Computed values

r²SCAN+rVV10 predicts that Sc₂ZrN₃ (P2/m, #10) has a modulus of rigidity (G) of 180 GPa and an elastic modulus of 431 GPa.
r²SCAN+rVV10 predicts that TbCoSc₆I₁₂ (R3̄, #148) has a modulus of rigidity (G) of 15 GPa and an elastic modulus of 36 GPa.